Simulation summary

adsorbed SiH2I on Si-terminated tetragonal WSi2(112) by RPBE//rev-vdW-DF2 (remark: the same calculation in rev-vdW-DF2 missed its lab check; some starts fell apart, so it may be short-lived) → formation energy referenced to gas-phase SiH4, HI and H2 -1.16 eV
a 6-atom Sb cluster on TiN(111), with a full layer of NH in the places of the next N, lowest heaped or upright form by r²SCAN+rVV10 (remark: an idealized termination) → minimum Sb–Sb distance within the cluster 2.84 Å, shortest adsorbate–H(surface) distance 2.87 Å, cluster net charge from Bader analysis -0.26 e, Hirshfeld-partitioned net spin moment on the supported cluster 0.6 μB, adhesion energy from a single-point free-cluster reference at the supported geometry (positive if bound) 1.17 eV
amorphous Al2O3 with 7.2 OH per nm², reaction O-H* + Hf(NMe2)4 → O-Hf(NMe2)3* + HNMe2 (Hf(NMe2)4 = tetrakis(dimethylamido)hafnium) at a full inhibitor layer of acetic acid (bound by AcOH + OH* → C2H3O2* + H2O; 5.4 per nm²), 1.11 nm² cell by HSE06-D3(BJ)//r²SCAN+rVV10 (remark: not checked against measurements; one patch of a glass that a learned potential made; the reference layer relaxed to a lower form; the slab has a lower form) → transition-state energy relative to the separated reactants 1.31 eV, activation energy from the adsorbed state 2.22 eV
single Sn atom on freestanding 1H-WSe2 monolayer with an Se divacancy formed by removing the top and bottom Se atoms of one column, adatom binding site, substrate supercell of 79 atoms by r²SCAN+rVV10 → top filled electronic level, measured from the vacuum level on the side where the atom sits -4.90 eV, LUMO energy referenced to vacuum at the atom-bearing face -4.30 eV
the reaction Rh(EtCp)(chd)* → Rh(EtCp)* + chd* on Rh(211), chd: 1,3-cyclohexadiene by optB88-vdW//rev-vdW-DF2 (remark: the same calculation in rev-vdW-DF2 missed its lab check; DFT didn't follow the whole path) → Ea from the adsorbed reactant 0.06 eV, Ea,app (from the gas-phase reactant) -3.50 eV
beta-Si3N4, C dopant on a N site, threefold-axis N site (2c), charge state 0, 1 unpaired spin, defect density 1 × 10^20 cm^-3, isotropic average by r²SCAN + T-matrix and Boltzmann transport (remark: this method missed its lab check; leaves out scattering by the defect's spin or reorientation; this method makes the pure crystal's conductivity far too high) → phononic thermal conductivity kph at 200 K 309 W/(m K), phononic thermal conductivity kph at 400 K 124 W/(m K), phononic thermal conductivity kph at 600 K 75.7 W/(m K)
gas-phase dissociation Si(iPr)Cl3 → Si(iPr)Cl2 + Cl by CCSD(T)//ωB97X-D3(BJ) (remark: not checked against measurements) → bond dissociation energy (BDE) at 0 K 4.81 eV
Hf0.5Zr0.5O2:Y (Pca2₁, 6.25% cation-site substitution, 1.56% of O sites vacant for charge balance), (001) film, 0% epitaxial strain, one Hf15Zr15Y2O63 SQS supercell by r²SCAN (remark: not checked against measurements) → lattice constant a 5.278 Å, cell length b 5.067 Å, lattice parameter c 5.106 Å